The reaction O-[C3H9Si]* + Hf(NEtMe)4 → O-Hf(NEtMe)3* + [C3H9Si]NEtMe (Hf(NEtMe)4 = tetrakis(ethylmethylamido)hafnium) at a full inhibitor layer of (dimethylamino)trimethylsilane (bound by SiMe3(NMe2) + H* → SiC3H9* + C2H7N; 2.8 per nm²) on a-SiO2 with a surface OH coverage of 4.1 per nm² (1.45 nm² cell, gas at 10 Pa) was studied in transition-state theory on ωB97M-V//r2SCAN+rVV10 (remark: not checked against measurements; a higher saddle may lie on the way; from a constrained structure, not a true saddle; one patch of a glass that a learned potential made; the slab has a lower form; with estimated vibrations), where its log10 of the net rate per site in s⁻¹ at 150 °C, for this reaction in the absence of competing ones equals -28.5, its log10 of the net rate per site in s⁻¹ at 250 °C, for this reaction in the absence of competing ones equals -24.6 and its log10 of the net rate per site in s⁻¹ at 350 °C, for this reaction in the absence of competing ones equals -21.9.